Formula; Theory; Remark; ΔEc (BaZr0.75Sn0.25O3 relative to LaLuO3) [eV]
LaLuO3/BaZr0.75Sn0.25O3 interface on LaLuO3(001); a dielectric-dependent hybrid + SOC; this method failed a lab check: barrier for electrons; -1.856